Computed values

[r²SCAN+U] Na2MoF6 (P4_2/mnm): hole mass (along c) = 34 m_e
[r²SCAN+rVV10] K3NbBr2Cl6 (C2/m): hole mass (along b) = 3.8 m_e, hole mass (along c) = 6.9 m_e, hole mass (along a) = 8.6 m_e
[r²SCAN+rVV10] C6H8BaN6O8 (P-1): hole mass (at 5° from a) = 17 m_e, hole mass (at 16° from c) = 28 m_e
[r²SCAN] LiAc3Ti2O9 (P-3m1): hole mass (in the ab plane) = 1.5 m_e, hole mass (along c) = 2.7 m_e
[r²SCAN+rVV10] RbSrBeBr5 (C2/c): hole mass (at 15° from the normal to the bc plane) = 2.3 m_e, hole mass (at 15° from c) = 7.1 m_e, hole mass (along b) = 12 m_e
[r²SCAN+rVV10] Cs3Sc3NpS8 (R-3m): hole mass (in the ab plane) = 8.3 m_e, hole mass (along c) = 14 m_e
[r²SCAN] Dion–Jacobson RbNdTa2O7 (P4/mmm): hole mass (in the ab plane) = 1.9 m_e
[r²SCAN] PbVTeO6 (P-31c): hole mass (in the ab plane) = 5.4 m_e
[r²SCAN+rVV10] K2GeTeS2 (C2/m): hole mass (along b) = 0.94 m_e, hole mass (at 5° from c) = 1.0 m_e, hole mass (at 5° from the normal to the bc plane) = 2.0 m_e
[r²SCAN+rVV10] In4Se3S (Pmn2_1): hole mass (along c) = 0.52 m_e, hole mass (along b) = 0.74 m_e, hole mass (along a) = 0.85 m_e
[r²SCAN+U] Fe3TeO8 (P2): hole mass (along b) = 0.82 m_e, hole mass (at 3° from [10−1]) = 1.3 m_e, hole mass (at 2° from [101]) = 9.6 m_e
[r²SCAN+rVV10] C16H16BFeP (P-1): hole mass (at 7° from [1−10]) = 24 m_e
[r²SCAN+U] orthorhombic LuMnO3: hole mass (along b) = 1.7 m_e, hole mass (along a) = 2.7 m_e, hole mass (along c) = 4.8 m_e
[r²SCAN] Rb2PtC2 (P-3m1): hole mass (along c) = 0.16 m_e
[r²SCAN] Na2FeIO6 (P2_1/c): hole mass (along b) = 0.83 m_e, hole mass (along a) = 1.2 m_e
[r²SCAN] PbZr3O8 (I-42m): hole mass (in the ab plane) = 3.4 m_e, hole mass (along c) = 6.8 m_e